Computed values

LaScN2 [P3m1], on the lattice of YScN2; HSE06; calculated smallest direct gap: 0.445 eV
AlGa₂In₂N₅ [R3m, rhombohedral]; PBEsol; calculated smallest direct gap: 0.484 eV